compound & functional & remark & enthalpy of reaction at 298 K [kJ/mol] \\
\hline
gas-phase reaction ZrCl3(OMe) → ZrHCl3 + HCHO & CCSD(T)//PBE0-D3(BJ) & not checked against measurements & 289.7 \\